{"formula": "MgLaRu", "sg": "P31m", "case": "Au on the Ru site (AuRu) (next to 3 La and 6 Mg), 1 in 9", "xc": "DFT (PBEsol)", "ΔE_sub [eV]": -2.27}
{"formula": "Hg3Se2Te", "sg": "Pmm2", "case": "Al on the Hg site (AlHg) (site 4 of 4), 1 in 12", "xc": "hybrid DFT (HSE06)", "remark": "doubtful", "ΔE_sub [eV]": -0.93}
{"formula": "NbTi5Si6", "sg": "Immm", "case": "Al on the Si site (AlSi) (site 1 of 3), 1 in 12", "xc": "optB88-vdW", "remark": "doubtful: it includes the strain energy of another functional's geometry", "ΔE_sub [eV]": 0.00}
{"formula": "Y4IrTe3", "sg": "Cmmm", "case": "Lu on the Y site (LuY) (next to 2 Ir and 4 Te), 1 in 16", "xc": "SevenNet-0 (machine-learned potential)", "ΔE_sub [eV]": 0.12}
{"formula": "In4Al2N5P", "sg": "P3m1", "case": "C on the N site (CN) (site 5 of 5), 1 in 15", "xc": "DFT (PBEsol)", "ΔE_sub [eV]": 2.60}
{"formula": "GaS", "sg": "R-3m", "case": "Bi on the S site (BiS), 1 in 26", "xc": "HSE06+D3(BJ)", "remark": "doubtful: it includes the strain energy of another functional's geometry", "ΔE_sub [eV]": 3.39}
{"formula": "Ca2MgCu4", "sg": "I4/mcm", "case": "Cd substituting for Mg, 1 in 4", "xc": "DFT (PBEsol)", "ΔE_sub [eV]": 0.14}
{"formula": "pyrite-type IrO2", "case": "Se on the Ir site (SeIr), 1 in 16", "xc": "PET-OMat-S (machine-learned potential)", "ΔE_sub [eV]": 1.66}
{"formula": "L12 Pt3Sn", "case": "Ti on the Sn site (TiSn), 1 in 8", "xc": "hybrid DFT (HSE06)", "ΔE_sub [eV]": -1.83}
{"formula": "AgH3NBr", "sg": "P21/m", "case": "Hg substituting for Ag, 1 in 8", "xc": "DFT (r2SCAN)", "ΔE_sub [eV]": 0.94}
{"formula": "CaYRhPd", "sg": "F-43m", "case": "Ni on the Pd site (NiPd), 1 in 8", "xc": "MACE-MPA-0 (machine-learned potential)", "ΔE_sub [eV]": 1.24}
{"formula": "FePt3", "sg": "P4/mmm", "case": "vanadium on the Pt site (site 2 of 2), 1 in 24", "xc": "DFT (PBEsol)", "remark": "doubtful", "ΔE_sub [eV]": -1.10}
{"formula": "AlB2P3", "sg": "P63mc", "case": "Si substituting for B (site 2 of 2), 1 in 16", "xc": "DFT-LDA", "remark": "doubtful: it includes the strain energy of another functional's geometry", "ΔE_sub [eV]": 1.11}
{"formula": "Ag2CuPSe4", "sg": "I-4", "case": "As on the P site (AsP), 1 in 5", "xc": "hybrid DFT (HSE06)", "remark": "doubtful: it includes the strain energy of another functional's geometry", "ΔE_sub [eV]": 0.30}
{"formula": "Bi4As3", "sg": "R-3m", "case": "Sb on the Bi site (SbBi) (3-fold site), 1 in 16", "xc": "DFT (r2SCAN)", "remark": "doubtful: the cells may differ in a second way, such as a distortion that only some of them made, so their differences needn't come from the stated change", "ΔE_sub [eV]": -0.10}
{"formula": "NbPd14Ag", "sg": "P4/mmm", "case": "Pt on the Pd site (PtPd) (site 1 of 5), 1 in 28", "xc": "hybrid DFT (HSE06)", "ΔE_sub [eV]": -0.08}